Simulation summary

Pb2YAgSe4 (C2/m) by r2SCAN => formation energy -1.02 eV per atom
La5NiGa2 (Fmmm) by r2SCAN => formation energy -0.42 eV per atom
Na2NiSiO4 (Pc) by r²SCAN+U => formation energy -2.21 eV per atom
ordered KBr0.5Cl0.5 (Cmc21) by HSEsol => formation energy -1.98 eV per atom